Calculated properties

Task: estimate the r2SCAN+rVV10 result for the band of the wag of CH2 bonded to two C (mixed with the wag of CH2 bonded to C and N; bend of OH bonded to Si; the higher in wavenumber of 2 such; one mode per cell) at the reacting site after the step O-H* + SiMe3(NC4H8) → O-SiMe2(NC4H8)* + CH4 on Q³ α-cristobalite SiO$_2$(101) surface (4.9 SiOH nm⁻²) (lateral cell size 1.6 nm²) (remark: not checked against measurements; the product may have lower forms).
Answer: IR band intensity per simulation cell (electric field along the surface normal) 9.5 km/mol

Q: What does harmonic transition-state theory on RPBE//rev-vdW-DF2 give for the reaction Rh(CH2CHCH2)(CO)2* → Rh(CH2CHCH)(CO)2* + H* on Si-terminated MnP-type RhSi(011) (axes b < a < c) precovered with 12.6 H per nm² (simulation cell of 1.58 nm² in the surface plane) (remark: the layer rearranges into a higher form than its reference, and a lower one may exist; may be too fast, as any rise to the separated fragments isn't counted)?
A: The log₁₀ of the reaction probability per gas-surface collision at 300 °C, without blocking by the layer is -27.1.

Q: What does harmonic transition-state theory on RPBE//rev-vdW-DF2 give for the reaction Ir(MeCp)(cod)* → Ir(cod)* + (MeCp)* on Ir(211) precovered with 1.1 (MeCp) per nm² (1.82 nm² cell, cod: 1,5-cyclooctadiene) (remark: an adsorbate's ring lies on the surface, and has nearly left its metal; may be too fast, as any rise to the separated fragments isn't counted)?
A: The log10 of the forward rate constant in s⁻¹ at 200 °C is 9.0, the log10 of the forward rate constant in s⁻¹ at 300 °C is 9.7 and the log10 of the forward rate constant in s⁻¹ at 400 °C is 10.2.

Q: What does TASK on r2SCAN geometries give for CdTe (F-43m) with Na on 6.25% of the Cd sites (9.0×10²⁰ cm⁻³) (periodic array of neutral dopants, at the undoped r2SCAN+rVV10 lattice, no spin-orbit coupling) (remark: not checked against measurements)?
A: The Fermi level position below the valence band maximum is 0.175 eV and the E$_{CBM}$ − E$_F$ is 2.303 eV.